Calculated properties

With RPBE//rev-vdW-DF2, we obtain for the BH₂ adsorbate on Ir(111) (remark: the same calculation in rev-vdW-DF2 missed its lab check) a reaction energy of formation from gaseous BH₃ and gaseous H₂ of -1.75 eV.

With PBEsol, we obtain for polar orthorhombic (Pca21) Hf₀.₅Zr₀.₅O₂ with Ga on 18.8% of the cation sites and compensating vacancies on 4.69% of the O sites (cell and ions relaxed to zero stress, single Hf₁₃Zr₁₃Ga₆O₆₁ SQS cell, single-domain state, 1 along the long axis, 3 along P measured from the fluorite phase) (remark: not checked against measurements) a piezoelectric constant e33 of -1.41 C m⁻², a piezoelectric constant e31 of -0.75 C m⁻², a piezoelectric constant e32 of -0.99 C m⁻², a piezoelectric constant e15 of 0.02 C m⁻² and a piezoelectric constant e24 of 0.55 C m⁻².

With optB88-vdW//rev-vdW-DF2, we obtain for the surface reaction CH₂CHCHCHO_ads → CH₂CHCHCO_ads + H_ads on single-crystal Rh(211) (remark: not checked against measurements) a surface reaction energy ΔE, each adsorbate in its own cell of 0.22 eV.

With r2SCAN, we obtain for H at an interstitial site in amorphous In-Ga-Zn oxide (In:Ga:Zn = 4:1:1 at. ratio) (q = -1, d(H–In) = 1.85 Å, 1.91 Å, d_min(H···O) = 2.56 Å) (remark: a learned potential made the glass; this method's wavenumbers just missed their lab check) a frequency of the highest harmonic H mode of 1643 cm⁻¹ and a Bader atomic charge of H of -0.44 e.

With PBE0-D3(BJ), we obtain for gaseous MoHCl3 an E(BS singlet) − E(triplet) of 36.5 kJ/mol.

Calculations on tetragonal Hf₀.₅Zr₀.₅O₂ (P42/nmc) whose cation sites are 6.25% La and 6.25% Y and whose O sites are 3.12% vacant for charge compensation (zero stress, one Hf₁₄Zr₁₄La₂Y₂O₆₂ special quasirandom structure (SQS)) with PBEsol (remark: the same calculation in r2SCAN+rVV10 missed its lab check) yield an energy difference from the polar Pca2_1 phase, E − E(Pca2_1) of -12.7 meV per formula unit.

With RPBE//rev-vdW-DF2, we obtain for the reaction CHCHCHCHCH* + O* → CHCHCCHCH* + OH* on Mo(110) an E_a relative to separately adsorbed reactants of 1.51 eV.

With HSE06-D3(BJ)//r2SCAN+rVV10, we obtain for the reaction SiH4(g) + Cl* → H* + SiH3Cl(g) (exchange with a surface group; the two bonds swap partners) at a surface Ge atom on Cl-terminated Ge(001)-(2×1) (periodic surface cell, 2.56 nm²) (remark: not checked against measurements) an E_a from the adsorbed state of 1.20 eV, an apparent barrier referenced to separated reactants of 1.03 eV, a barrier for the back reaction of the adsorbed products of 1.45 eV and an energetic span of the reaction path, desorption included (largest rise from any state to a later one) of 1.20 eV.

With transition-state theory on rev-vdW-DF2//r2SCAN+rVV10, we obtain for the reaction [C4H11O3P]* + Ru(tmm)(CO)3 → [C4H11O3P]Ru(tmm)(CO)2* + CO (Ru(tmm)(CO)3 = tricarbonyl(trimethylenemethane)ruthenium) at a full inhibitor layer of butylphosphonic acid (bound by BuPO3H2 + OH* → PC4H10O3* + H2O; 4.5 per nm²), less one molecule per cell, on hydroxylated m-ZrO₂(1̄11) slab carrying 4.5 bridging OH per nm² (1.33 nm² slab cell, gas phase at 10 Pa) (remark: not checked against measurements; from a constrained structure, not a true saddle; the reference layer relaxed to a lower form; with estimated vibrations) a log10 of the net turnover frequency in s⁻¹ at 150 °C, neglecting competing reactions of -24.6, a log10 of the net turnover frequency in s⁻¹ at 250 °C, neglecting competing reactions of -20.0 and a log10 of the net turnover frequency in s⁻¹ at 350 °C, neglecting competing reactions of -16.9.

With r2SCAN, we obtain for a Zn atom (bonded to 3 O; to 4 O without the defect; 2.62 Å from the defect) at an O vacancy (charge +2; the missing O was bonded to 2 Ga and 2 Zn; nearest metals Ga at 2.5 Å, Zn at 2.6 Å, Zn at 3.0 Å, Ga at 3.1 Å and Zn at 3.1 Å) in amorphous GaZnO_x (Ga/Zn = 1/1) (remark: not checked against measurements; a learned potential made the glass; without the cell's charged background, about 0.2 eV higher per unit of positive charge; with the core hole its sign may differ) an initial-state ΔBE(Zn 1s) vs. the Zn mean in the defect-free film of 1.10 eV and an initial-state zinc 1s core-electron binding energy minus that of the same atom without the defect of 0.71 eV.

Calculations on the reaction Si-N + H2O → Si-OH + H-N of one molecule with one Si-N bond in amorphous Si2N2O (at one 1.88 Å bond picked for a low transition state, with the attacked Si bonded to 4 N, and the leaving N to 3 Si at angles of 89° and 156° to the bond) with transition-state theory on r2SCAN+rVV10 (remark: not checked against measurements; a learned potential made the glass; other bonds change too; rough, as the saddle's unstable mode wasn't resolved; no tunnelling or back reaction) yield a log10 of the pre-exponential factor in s⁻¹ at 900 °C, including the zero-point contribution of 12.9.

With vdW-DF2, we obtain for TMGa on the bare TiN(100) surface (coverage 0.86 × 10¹⁴ cm⁻², molecular state) a shortest adsorbate–surface Ga–N distance of 2.28 angstrom.